Simulation summary

Formula & System & Functional & Remark & Stable charge state q for EF anywhere in the GaN band gap [e] \\
\hline
C on N's site with added H near the interface of Si3N4 on the polar faces of GaN & 6.0 Å into the GaN from interface 2, the N face, (000-1), of GaN against Si3N4 & HISS & one site in one model; shallow levels aren't counted & 0.00 \\
oxygen vacancy near the Al₂SiO₅/GaN(0001) interface & a-Al₂SiO₅/GaN(000-1) N-face, interface 2, 4.8 Å into the a-Al₂SiO₅, site bonded to 3 Al & TASK & one site in one model; shallow levels aren't counted; includes a wider rearrangement of the stack; a lower structure may be missing & 2 \\